compound  symmetry  case  functional  remark  result
orthorhombic ordered Sb2Se0.5Te2.5 (100)  Imm2  6.5 Å thick layer  WC  -  electronic DOS in a window of about ±0.2 eV centered on the Fermi energy 0.412 states/eV per atom
orthorhombic Zr3ZnN  Cmcm  -  BEEF-vdW  -  electronic DOS in a window of about ±0.4 eV centered on the Fermi energy 0.683 states/eV per atom
monoclinic ZrBrCl  P21/m  free-standing 2D crystal, 1L  HSE06+D3  -  E_vac − E_CBM 3.77 eV
BaCuBi  P63/mmc  neutral Ba vacancy, 24-atom cell  r2SCAN+SOC  -  calculated occupied-unoccupied gap 0.000 eV
cubic Ca6Mg2O (111)  Fm-3m  17.5 Å thick layer  r2SCAN  -  mean nearest-neighbor separation 2.706 angstrom; slab thickness between the outermost nuclei 14.60 angstrom; shortest interatomic contact 2.434 angstrom
tetragonal In2Ga4P3As3  P-4m2  neutral phosphorus self-interstitial (P_i), 24-atom simulation cell  r2SCAN  -  largest atomic shift in the host crystal 1.121 angstrom
trigonal Nb4Mo5  P-3m1  tungsten-on-niobium substitution (W_Nb) (next to 8 Mo and 6 Nb), on 1 of 16 sublattice sites  r2SCAN  -  electronic DOS in a window of about ±0.4 eV centered on the Fermi energy 0.528 states/eV per atom
W2MoS5Te  P3m1  neutral Mo vacancy, 36-atom cell  HSE06+D3(BJ)  -  calculated occupied-unoccupied gap 0.000 eV; maximum local spin moment 0.230 μ_B
orthorhombic Hg2ZnO3  Cmc21  -  HISS  -  calculated E_g^dir 0.701 eV
BaZn2Al4Ga  Immm  -  HSE06  doubtful: it includes the strain energy of another functional's geometry  heat of formation -0.17 eV per atom
monoclinic Ca3Pd2As4  C2/m  neutral calcium on the palladium site (Ca_Pd), 36-atom simulation cell  mTASK  -  electronic DOS in a window of about ±0.4 eV centered on the Fermi energy 0.225 states/eV per atom
BaNi3  P63/mmc  -  r2SCAN  -  electronic DOS in a window of about ±0.4 eV centered on the Fermi energy 1.030 states/eV per atom